Calculated properties

formula & space group & case & method & E − E(R3 order, 100% unlike pairs) [meV/atom] \\
\hline
rhombohedral NaLiTa2O6 & R3, no. 146 & R3 ordering, 50% unlike pairs & DFT-PBEsol & 143.6 \\
rhombohedral Mg2YAsO6 & R3, no. 146 & R3 ordering, 54% unlike pairs & DFT-HSE06 & -31.44 \\